r2SCAN+rVV10 gives an isolated slab with 6 metal-atom layers built from bulk P42/nmc HfO2 in the (110) orientation (indexed on a 3.6 × 3.6 × 5.2 Å cell, with 2 NH3 taken up on each face per 26 Å² cell) (remark: not checked against measurements; it may have no barrier to the lower form; only metastable) a change from the bulk in the spacing between cation layers 1 and 2 (counted from the surface, mean of both faces) of -1.5 %, a change from the bulk in the spacing between cation layers 2 and 3 (counted from the surface, mean of both faces) of 0.6 % and a change from the bulk in the spacing between cation layers 3 and 4 (counted from the surface, mean of both faces) of 0.1 %.
r2SCAN+rVV10 predicts that anatase TiO2 with 4 interstitial H and 1 Ti vacancy in 16 formula units (lowest arrangement found, stress-free) (remark: this method missed its lab check; the rutile cell can't hold a distortion that may lower it; these methods wrongly put other TiO2 phases below rutile) has an energy relative to the rutile phase of 2.6 meV per formula unit.
PBEsol on r2SCAN+rVV10 geometries predicts that a slab model of the orthorhombic Pca21 Hf0.5Zr0.5O2 (011) surface (free-standing, 12 cation layers) (polar axis c, Hf and Zr in alternate planes, with 1 × (OH⁻ added on the positive face and H⁺ added on the negative face) per 37 Å² cell) (remark: not checked against measurements; the bare film is only metastable) has an energy change from the bare film (per pair of charges put on the faces, taking up H2O, negative if favorable) of -3.758 eV.
HSE predicts that an N vacancy near the interface of SiO2 on Si3N4 (model 2) (2.2 Å into the amorphous Si3N4 from interface 2, at a site bonded to 3 Si) (remark: one site in one model) has a net spin moment (charge state +3) of 0.00 μB and a shortest distance across the vacancy, Si-Si (charge state +3) of 3.31 Å.
r2SCAN on r2SCAN+rVV10 geometries predicts that a C atom (in C8H21N2Si; bonded to N and 3 C; C-N 1.48 Å, C-C 1.53 Å) of reacted SiH2(NHtBu)2 (split into C8H21N2Si (on Si) and H (on Si)) on pristine p(2×2)-reconstructed Si(100) with buckled dimers (coverage 0.42 per nm²) (remark: other products may be lower) has a Bader charge of C (ground state) of 0.44 e, a Bader charge of C (with the core hole, counting its charge) of -0.69 e and an adsorbate's gain of Bader electrons with the core hole (which overstates the charge transfer) of 0.28.
r2SCAN-D4//ωB97X-D3(BJ) predicts that the production of NiPr2⁻ plus SbH2 by dissociative attachment of a free electron to vapor-phase SbH2(NiPr2) (remark: not checked against measurements) has a thermochemical threshold energy at 0 K of 1.05 eV.
r2SCAN+rVV10 predicts that Pca2₁ HfO2 with 6.25% Ba on cation sites, compensated by vacancies on 3.12% of O sites ((111) film at -2% biaxial strain, one quasi-random Hf30Ba2O62 cell, lowest unconstrained path found for polarization reversal in 32 formula units) has a volume per cation site (at the transition state) of 33.34 Å³ and a calculated band gap (at the transition state) of 4.45 eV.
r2SCAN+rVV10 predicts that an isolated slab with 8 metal-atom layers built from bulk P42/nmc ZrO2 in the (112) orientation (indexed on a 3.6 × 3.6 × 5.2 Å cell, 1×2 cell, bare) (remark: not checked against measurements; it may have no barrier to the lower form; only metastable) has an energy above the lowest structure found for this film of 32 meV per cation.
GGA-PBEsol gives a 2-atom Mn cluster on β-Si3N4(10-10) with 4.5 NH2 and 4.5 NH per nm² (unreacted with the surface) (remark: the same calculation in r2SCAN+rVV10 missed its lab check; may include a change of the surface itself) an energy of the heaped or upright form less the flat-lying form of 0.30 eV.
ωB97M-V/SMD//B3LYP-D4 gives InCl2(H2O)–NHIn(OH)2(H2O) + H3O⁺(aq) (In–N acid hydrolysis, InN cluster model) (3 further explicit waters, etchant at 1 mol/L, hydrolysis) (remark: this method missed its lab check; includes the metal's uptake of water; the metal may hold too few waters; forms with a further bridge, which can be much lower, were left out) an electronic energy of the reactant complex relative to the separated reactants of -138.4 kJ/mol, an electronic energy of the transition state relative to the separated reactants (In-N breaks and H transfer) of -70.2 kJ/mol and an electronic energy of the product complex relative to the separated reactants of -152.4 kJ/mol.
harmonic transition-state theory on r2SCAN+rVV10//rev-vdW-DF2 gives the elementary step CH3CH2I* → CH3CHI* + H* on Rh(111) precovered with 1.9 cyclopentadienyl groups per nm² (1.57 nm² cell) (remark: the same calculation in rev-vdW-DF2 missed its lab check on clean surfaces' barriers; only an estimate, as no saddle converged; the slab's lower magnetic state isn't used; may be too fast, as any rise to the separated fragments isn't counted; a reactant or product has no intact minimum; further bonds break past the saddle) a log10 of the forward rate constant in s⁻¹ (200 °C) of 10.6, a log10 of the forward rate constant in s⁻¹ (300 °C) of 11.0 and a log10 of the forward rate constant in s⁻¹ (400 °C) of 11.2.
HISS predicts that substitutional C on an O site with added H near the amorphous Al2O3/amorphous InGa3Zn2O8 interface (1.8 Å into the amorphous InGa3Zn2O8 from interface 1) (remark: one site in one model; a metastable level in HSE06; the glass itself may hold the carrier; includes a wider rearrangement of the stack; its depth differs with its charge; the same calculation in HSE06 missed its lab check) has a transition level above valence band of amorphous InGa3Zn2O8 (+1/0) of 3.28 eV.
r2SCAN+rVV10//rev-vdW-DF2 gives Ru(CH2CHCHCH2)(PhEt) adsorbed on Ru(0001) precovered with 5.0 O per nm² (1.59 nm² cell, PhEt: ethylbenzene) (remark: the same calculation in rev-vdW-DF2 missed its lab check on clean surfaces; a pose with a barely broken bond is lower; an adsorbed state may be short-lived) an adsorption energy (negative if bound) of -3.14 eV.
r²SCAN predicts that an O atom (bonded to 3 Ga and 1 Zn; to 3 Ga without the defect; 3.63 Å from the defect) at an O vacancy (charge +2; the missing O was bonded to 3 Ga; nearest metals Ga at 1.8 Å, Ga at 1.9 Å, Ga at 2.6 Å, Ga at 3.2 Å and Ga at 3.3 Å) in a-GaZnO (Ga:Zn = 5:1) (remark: such values missed their lab check; a learned potential made the glass; includes a lasting rearrangement of the glass) has a quadrupole coupling C_Q of ¹⁷O of 2.26 MHz and a field-gradient asymmetry η of 0.62.
rev-vdW-DF2 gives Ta(CH3)3Cl2 adsorbed on the C2H5-precovered Al-terminated Al3Ta(110) surface (5.0 C2H5/nm²) (1.4 nm² cell) (remark: this method missed its lab check on clean surfaces) an adsorption energy (negative if bound) of -0.43 eV.
r2SCAN + T-matrix and Boltzmann transport predicts that a substitutional Te atom in germanium (Ge) (charge +1, 1 unpaired electron, no free-carrier scattering, 1e20 defects/cm³) (remark: this method missed its lab check on dopants that give free carriers; leaves out scattering by the defect's spin or reorientation; sensitive to a small gap between the defect's levels) has a lattice thermal conductivity at 300 K (free paths limited by boundaries to 20 nm) of 6.81 W/(m K), a lattice thermal conductivity at 300 K (free paths limited by boundaries to 100 nm) of 12.8 W/(m K) and a lattice thermal conductivity at 300 K (free paths limited by boundaries to 1000 nm) of 21.0 W/(m K).